Simulation summary

With MACE-MPA-0 (machine-learned potential), we obtain for MgHfZnGa (Pmmm) (+0.75% biaxial strain in the (010) plane) (remark: without LO-TO splitting) a top zone-centre optical mode of 251 cm^-1.
Calculations on Sc$_3$AgZn$_3$Si$_2$ (P$\bar{6}$2m) with r²SCAN+SOC yield a near-Fermi-level density of states (DOS, window half-width ≈ 0.2 eV) of 0.236 states/eV per atom.
Calculations on ordered LiMg$_{0.5}$Zn$_{0.5}$ (Fm$\bar{3}$m) with PET-OMAD-S (machine-learned potential) yield a formation energy per atom of -0.1 eV per atom.
Calculations on TiCuZnCd (Pmmm) with HSE06 yield a compression modulus of 102 GPa.
With HSE06, we obtain for SrMgZn$_2$HF$_7$ (Amm2) a computed band gap of 5.4 eV.
With PBEsol, we obtain for Fr4Na4Te3Se (I4mm) an ε(0) of 10.
With PET-MAD-S 1.6 (machine-learned potential), we obtain for wurtzite-kesterite silver zinc tin sulfide (+1.5% equibiaxial strain in (001)) an E(ε) − E(0) of 2.460 meV per atom and an average in-plane stress (tensile positive) of 1.121 GPa.
Calculations on Mo$_2$TiTe$_6$ (C2/m) with HSE06 yield a computed band gap of 0.0 eV.
Calculations on ruthenium monoboride (P$\bar{6}$m2) (+3.6% equibiaxial strain in (11$\bar{2}$0)) with HSE06 yield a V/N of 10 Å3/atom.
With r2SCAN, we obtain for Cs$_2$RbRhF$_6$ (R$\bar{3}$) (+2.25% shear deformation between [11$\bar{2}$0] and [0001]) a static refractive index n(0) averaged over directions of 1.552.
Calculations on Na2CaSnSTe3 (Cm) with PBEsol yield a minimum optical phonon frequency ω$_{min}$ at the Γ point (imaginary modes negative) of 28.10 cm^-1.
With PBEsol, we obtain for Ba2ZrTiN4 (P4mm) (+1.2% biaxial strain in the (001) plane) a minimum optical phonon frequency ω$_{min}$ at the Γ point (imaginary modes negative) of 78.77 cm^-1.